| crystal | space group | case | method | result |
|---|---|---|---|---|
| Janus SnSSe | P3m1 | (0001) plane strained biaxially by +1.5% | MS2 | effective mass of electrons 0.34 m₀ |
| V3ZrSi2Ge2 | Pm | - | SevenNet-l3i5 (machine-learned potential) | K0 158 GPa |